Calculated properties

## InGaZnO$_4$ in the amorphous state, O atom (bonded to 1 Ga and 2 Zn; 3.39 Å from the defect) at interstitial H (charge +1; as a hydroxyl; nearest metals Ga at 2.4 Å, Ga at 2.5 Å, Zn at 2.7 Å, Ga at 3.0 Å and Ga at 3.1 Å)
LAK on r²SCAN geometries results
remark: such values missed their lab check; a learned potential made the glass
¹⁷O NMR quadrupolar coupling parameter C_Q: 5.05 MHz